Simulation summary

4H-carborundum (P6_3mc), complex formed by carbon-site fluorine and silicon-site vanadium, 4H polytype, charge -1, spin 3/2, on the hexagonal site of Si and the quasi-cubic site of C, about Cs symmetry, nucleus: C with 3 Si at 1.84 Å and 1 V at 2.04 Å, 2.04 Å from the atom with the most spin by r2SCAN on HSE06 geometries -> net spin on the atom (in its Voronoi cell) -0.004 electrons
Si (elemental silicon), complex formed by substitutional platinum and an interstitial lithium atom (Pt_Si–Li_i), charge 0, spin 1/2, about C1 symmetry, nucleus: Si with 4 Si at 2.35 to 2.36 Å, 5.96 Å from the atom with the most spin, mean of 2 alike by DD-PBE0 on HSE06 geometries (remark: the ground state is unsure) -> net spin on the atom (in its Voronoi cell) 0.031 electrons
monoclinic HfO2 (P21/c), Ba on Hf's site next to Sn on Hf's site, charge -1, spin 1/2, about C1 symmetry, nucleus: Hf with 7 O at 1.98 to 2.34 Å, 2.23 Å from the atom with the most spin by DD-PBE0 on HSE06 geometries -> net spin on the atom (in its Voronoi cell) -0.013 electrons
hafnon (hafnium(IV) silicate), complex formed by a silicon-on-hafnium antisite defect and hafnium-site titanium (SiHf–TiHf), charge -1, spin 1/2, about Cs symmetry, nucleus: Ti with 7 O at 1.97 to 2.21 Å, part of the defect and with the most spin by r2SCAN on HSE06 geometries -> net spin on the atom (in its Voronoi cell) 0.918 electrons
m-zirconium(IV) oxide, complex formed by zirconium-site germanium and zirconium-site hafnium (GeZr–HfZr), charge -1, spin 1/2, about C1 symmetry, nucleus: Hf with 7 O at 2.04 to 2.27 Å, part of the defect, 3.06 Å from the atom with the most spin by HSE06 hybrid DFT (remark: this charge is never the stable one) -> net spin on the atom (in its Voronoi cell) 0.001 electrons
ordered Hf0.5Zr0.5O2 (Pc), complex formed by zirconium-site aluminum and oxygen-site fluorine (AlZr–FO), polar orthorhombic phase, Hf and Zr in alternate (001) planes, charge +1, spin 1/2, on the O site with 2 Hf and 1 Zr at a mean 2.11 Å, about C1 symmetry, nucleus: F with 2 Hf at 2.11 to 2.26 Å and 1 Al at 2.29 Å, part of the defect, 2.92 Å from the atom with the most spin by PBEsol on HSE06 geometries (remark: a lower, rearranged state exists) -> net spin on the atom (in its Voronoi cell) -0.001 electrons
wurtzite GaN (P63mc), Pd on Ga's site, charge +1, spin 1, about C3v symmetry, nucleus: Pd with 4 N at 1.97 to 2.06 Å, part of the defect and with the most spin by PBEsol on HSE06 geometries -> net spin on the atom (in its Voronoi cell) 0.763 electrons
rutile tin(IV) oxide (P4_2/mnm), complex formed by tin-site indium and tin-site antimony (InSn–SbSn), charge +1, spin 1/2, about Cs symmetry, nucleus: Sn with 6 O at 2.07 to 2.08 Å, 3.7 Å from the atom with the most spin by DD-PBE0 on HSE06 geometries -> net spin on the atom (in its Voronoi cell) 0.000 electrons